DFT results

r²SCAN run on W4Cr [No. 87] finished: real relative permittivity (n² − k²) at 633 nm = 2.1, ε_2 at 633 nm = 30
r²SCAN run on ScMgRh4In2 [No. 123] finished: real relative permittivity (n² − k²) at 633 nm = -1.3, ε_2 at 633 nm = 21
r2SCAN+rVV10 run on SrLaSe2 [No. 166] finished: real relative permittivity (n² − k²) at 633 nm = 0.94, ε_2 at 633 nm = 2.1
r²SCAN run on Ni2IrPdAl4 [No. 166] finished: real relative permittivity (n² − k²) at 633 nm = -5.3, ε_2 at 633 nm = 7.7
r²SCAN run on CaAu2InGa [P4/nmm] finished: real relative permittivity (n² − k²) at 633 nm = -16, ε_2 at 633 nm = 15
r2SCAN+rVV10 run on YCu2Sb2O4S2 [No. 139] finished: real relative permittivity (n² − k²) at 633 nm = 7.7, ε_2 at 633 nm = 2.6
r²SCAN run on Sc4Au3Ga [No. 166] finished: real relative permittivity (n² − k²) at 633 nm = 2.2, ε_2 at 633 nm = 11
r²SCAN run on Ca2MgPt4Ge3 [No. 115] finished: real relative permittivity (n² − k²) at 633 nm = -9.2, ε_2 at 633 nm = 12
r²SCAN run on Ti2ON [No. 123] finished: real relative permittivity (n² − k²) at 633 nm = -16, ε_2 at 633 nm = 4.5
r²SCAN run on RuZn7 [No. 225] finished: real relative permittivity (n² − k²) at 633 nm = 15, ε_2 at 633 nm = 29
r²SCAN run on Ag5Au2Sn [No. 55] finished: real relative permittivity (n² − k²) at 633 nm = -18, ε_2 at 633 nm = 13
r²SCAN run on Np2N3 [No. 206] finished: real relative permittivity (n² − k²) at 633 nm = 6.7, ε_2 at 633 nm = 6.4
r²SCAN run on Mo2FeGaN [No. 123] finished: real relative permittivity (n² − k²) at 633 nm = 3.8, ε_2 at 633 nm = 28
r²SCAN run on Y2RhB6 [No. 55] finished: real relative permittivity (n² − k²) at 633 nm = 7.6, ε_2 at 633 nm = 15
r²SCAN run on Y3InB [Pm-3m] finished: real relative permittivity (n² − k²) at 633 nm = 3.5, ε_2 at 633 nm = 9.9
r²SCAN run on Sr4AuGa3 [No. 25] finished: real relative permittivity (n² − k²) at 633 nm = -3.5, ε_2 at 633 nm = 9.9
r²SCAN run on Zr6MoTe2 [No. 189] finished: real relative permittivity (n² − k²) at 633 nm = -0.13, ε_2 at 633 nm = 24
r2SCAN+rVV10 run on SrSn2P2 [No. 166] finished: real relative permittivity (n² − k²) at 633 nm = 15, ε_2 at 633 nm = 12
r2SCAN+rVV10 run on ZnTe [No. 63] finished: real relative permittivity (n² − k²) at 633 nm = 14, ε_2 at 633 nm = 3.7
r²SCAN run on NbPtGe [Pnma] finished: real relative permittivity (n² − k²) at 633 nm = 8.8, ε_2 at 633 nm = 22
r²SCAN run on SrAuGa3 [I4mm] finished: real relative permittivity (n² − k²) at 633 nm = -13, ε_2 at 633 nm = 15
r²SCAN run on Ca4AuIn [C2/c] finished: real relative permittivity (n² − k²) at 633 nm = -10, ε_2 at 633 nm = 9.5
r²SCAN run on FeIr3 [No. 123] finished: real relative permittivity (n² − k²) at 633 nm = -18, ε_2 at 633 nm = 38
r²SCAN run on Pt2TaGa [No. 194] finished: real relative permittivity (n² − k²) at 633 nm = 16, ε_2 at 633 nm = 9.3